Computed values

At the WC level, AgCu2I4 (P-42m) (remark: doubtful: it includes the strain energy of another functional's geometry) shows a formation enthalpy of -0.31 eV/atom.

At the r²SCAN level, CuPSiZr (P4/nmm) shows a volume per atom of 15.2 Å3/atom.

At the LDA level, zinc-blende boron monophosphide shows an onset energy of strong light absorption (abs. coeff. 10/μm) of 3.522 eV, an optical reflectance for 589 nm light of 28.65 %, an index of refraction at 589 nm of 3.303, a k at 589 nm of 0.000, an index of refraction at 193 nm of 2.638 and a k at 193 nm of 3.882. Measurements on it find a refractive index of 3.

At the r²SCAN level, B1 magnesium telluride shows a median photon energy of the optical transitions of 4.892 eV.

At the PBEsol+DMFT level, CoCuNiSn (Amm2) (1 + 1 superlattice) shows a maximum long-time d-shell magnetic moment in the paramagnetic phase of 0.392 Bohr magnetons, a maximum instantaneous local moment of a d shell of 1.432 Bohr magnetons and a quasiparticle mass enhancement of 1.595.

According to PBEsol, AmI6La (P-3) (2 + 2 superlattice) has a formation enthalpy of -1.58 eV/atom.

According to SG4, CdPbAsP (P-4) (2 + 2 superlattice) has a volume per atom of 27.8 Å3/atom.

According to HSE06, Ru3AsP (P3m1) (1 + 1 superlattice) has a volume per atom of 14.2 Å3/atom.

According to r²SCAN+rVV10, AuCdTi4 (P4/mmm) (1 + 1 superlattice) has an electronic DOS in a window of about ±0.4 eV centered on the Fermi energy of 0.761 states/eV per atom.

At the rev-vdW-DF2 level, ordered Hf0.5Ti0.5S2 (P-3m1) (2 + 2 superlattice) shows a formation enthalpy of -1.40 eV/atom.

According to r²SCAN, AsMgPSn (Cc) has a formation enthalpy of -0.41 eV/atom.

According to r²SCAN, Hg3ZnSeSTe2 (P3m1) (3 + 3 superlattice) has a volume per atom of 29.9 Å3/atom.

According to HSE06, AsCrMnP (P21) (2 + 2 superlattice) (remark: doubtful: it relaxed to a cell whose proportions differ from the given one's by over 8%) has a net spin moment of 1.74 μ_B/atom.

At the r²SCAN level, MoRuSi (Pnma) shows an electronic DOS in a window of about ±0.4 eV centered on the Fermi energy of 0.729 states/eV per atom.

At the WC level, GeMg2SiY (Cmmm) (1 + 1 superlattice) (remark: doubtful: it includes the strain energy of another functional's geometry) shows a formation enthalpy of -0.44 eV/atom.

According to r²SCAN, Cu6Mg4PdPt (R-3m) (1 + 1 superlattice) has an electronic DOS in a window of about ±0.4 eV centered on the Fermi energy of 0.306 states/eV per atom.

According to HSE06, Ca2Cu3Ga (R-3m) (remark: doubtful: it includes the strain energy of another functional's geometry) has a formation enthalpy of -0.18 eV/atom.

According to PBEsol, ScAlTe3 (Pmm2) (2 + 2 superlattice) has a hole effective mass (harmonic mean over directions) of 0.587 m_e.

At the r²SCAN level, cadmium silicon diphosphide (CdSiP2) (I-42d) shows an electron effective mass m* of 0.34 m_e.

According to HSE06, CsCu3KP2Rb (R3m) (1 + 1 superlattice) has a theoretical energy band gap of 2.10 eV.

According to r²SCAN+D3(BJ), a nanosheet of boron monoselenide (BSe) (two layers, turned 180°, Se over Se) has an IP of 5.74 eV.

According to r²SCAN, Fe2IrRhTi4 (P4/mmm) (1 + 1 superlattice) has a net spin moment of 0.20 μ_B/atom.

According to PET-OMat-S (machine-learned potential), Co2Ir4MoTa (C2) (2 + 2 superlattice) has a volume per atom of 14.0 Å3/atom.

At the r²SCAN level, ordered Mo0.5W0.5FePt2 (P4/mmm) (1 + 1 superlattice) shows a net spin moment of 0.88 μ_B/atom.